Calculated properties

clean p(2×2)-reconstructed Si(100) surface with asymmetric (buckled) dimers after uptake of 13.5 H atoms/nm², removal of one surface atom as SiH4(g), 1.18 nm² supercell by RPBE//r2SCAN+rVV10 (remark: not checked against measurements; a rebuilt layer, which a real surface needn't reach; an upper bound) → minimum removal energy over the sites sampled, any ligands coming from the surface -0.32 eV